Calculated properties

single Au atom adsorbed on Pt(100); r²SCAN+rVV10; distance to the nearest Pt atom (at the easiest hop's saddle): 2.57 Å; height above the clean surface's outermost atom (at the easiest hop's saddle): 2.09 Å; Bader charge (at the easiest hop's saddle): -0.01 e; magnitude of its Hirshfeld spin moment (at the easiest hop's saddle): 0.00 μB